compound; symmetry; system; method; remark; result
Zn2SiO4 (zinc silicate); Pbam, no. 55; (010) slab, 4.7 Å slab; DFT (PBEsol); -; E_vac − E_VBM 5.18 eV
Mo4S4SeTe3; P3m1, no. 156; chlorine atom occupying a sulfur lattice site (Cl_S) (site 3 of 4), 25% Cl doping; MS2; -; electronic density of states near the Fermi level (within about 0.4 eV) 0.293 states/eV per atom
AuIn2(110) slab; Fm-3m, no. 225; 9.2 Å slab; DFT (PBE); doubtful; electronic density of states near the Fermi level (within about 0.2 eV) 0.389 states/eV per atom
CuPt-ordered GaAlAs2; R3m; (11-20) surface, 4.0 Å film; DFT (r2SCAN); -; E_vac − E_VBM 5.71 eV